SrCa2P2(0001) slab [P-3m1] by r2SCAN meta-GGA => E_surf 0.56 J/m^2
La2ZnBi4(101) slab [P-4m2] by r2SCAN+rVV10 => E_surf 0.86 J/m^2
Mn2Pd3Sn [C2/m], (101) surface by r2SCAN meta-GGA => E_surf 1.33 J/m^2
NaAg7Cr8Hf8S32 [Fmm2], (101) surface by r2SCAN meta-GGA => E_surf 0.68 J/m^2